{"formula": "VSe2", "sg": "P-3m1", "xc": "PBE+D3(BJ)", "remark": "not the ground state", "magnetic moment per atom [μB/atom]": 0.2}
{"formula": "CrF2", "sg": "P21/c", "case": "+2.25% uniaxial strain along [100]", "xc": "LAK", "magnetic moment per atom [μB/atom]": 1.3}